{"formula": "Gd2ZrO5", "sg": "Cmcm", "xc": "HSE06 (on a learned potential's structures, which DFT didn't relax again where its forces were small, with any size correction from that potential's own relaxations, and in HSE06's lattice)", "HSE06 migration barrier of interstitial Cu along the lowest-energy path [eV]": 1.371}
{"formula": "Zr4GaC3", "sg": "P6_3/mmc", "case": "dilute-limit Si incorporation", "xc": "r2SCAN", "enthalpy of solution of Si [eV]": -1.00, "solution enthalpy ΔH_sol of Si at the solid solubility limit [eV]": 0.35, "Si impurity relaxation volume Ω_rel [Å^3]": -2.2}
{"formula": "ZrWMo (013)", "sg": "Imma", "xc": "r2SCAN", "work function Φ [eV]": 3.92}
{"formula": "Mg4AuHg3 (110)", "sg": "P4/mmm", "xc": "r2SCAN", "work function Φ [eV]": 4.02}
{"formula": "SrCoRuO5 (100)", "sg": "C2/c", "xc": "r2SCAN", "E_surf [J m⁻²]": 0.84}
{"formula": "TiAsTe (011)", "sg": "Immm", "xc": "r2SCAN", "adsorption energy of the undissociated NH3 molecule with the r²SCAN meta-GGA [eV]": -0.75}
{"formula": "TeSe", "sg": "P3121", "xc": "HSE06", "calculated direct band gap [eV]": 1.09, "experiment": "Se0.5Te0.5 (alloy, P3121): optical gap 0.75 eV (approximate, nominal composition, optical absorption)"}
{"formula": "Ge5Te6", "sg": "C2/m", "xc": "r2SCAN", "rigidity modulus [GPa]": 15, "Young's modulus E [GPa]": 40}
{"formula": "kesterite Cu2ZnSnSe4", "sg": "I-4", "case": "(101) surface", "xc": "r2SCAN", "remark": "on the Cu side of (101), next to Cu", "r2SCAN H2(g) dissociative chemisorption barrier [eV]": 0.827, "r2SCAN energy of H2 fragments coadsorbed on neighboring sites [eV]": 0.75, "r2SCAN saddle-point energy for H2 dissociation [eV]": 0.83}
{"formula": "WCo7 (10-10)", "sg": "P-6m2", "xc": "r2SCAN", "E_surf [J m⁻²]": 2.44}
{"formula": "Pr24Mg7Ir", "sg": "P4/mmm", "xc": "r2SCAN", "remark": "4f moments left out", "magnetic moment [μ_B/atom]": 0.00}
{"formula": "Ba2ScAsO6", "sg": "Fm-3m", "xc": "PBEsol", "theoretical density [g/cm³]": 6.44}
{"formula": "Zr4Co4Ge7", "sg": "I4/mmm", "xc": "r2SCAN", "average volume per atom [Å³/atom]": 15.1}
{"formula": "SrMg4Ag2", "sg": "P4_2/mnm", "xc": "r2SCAN", "magnetic moment [μ_B/atom]": 0.00}
{"formula": "Hg3BeSe4", "sg": "I-42m", "xc": "HSE06", "calculated direct band gap [eV]": 0.76}
{"formula": "Ba2Pd5Au12", "sg": "R-3m", "case": "nickel interstitial (Ni_{i})", "xc": "r2SCAN", "Ni binding energy (one added atom) [eV]": -1.43, "excess volume of the cell with one added Ni atom over the pristine cell [Å^3]": 17.9, "change in total magnetic moment of the cell on adding one Ni atom [Bohr magnetons]": 1.59}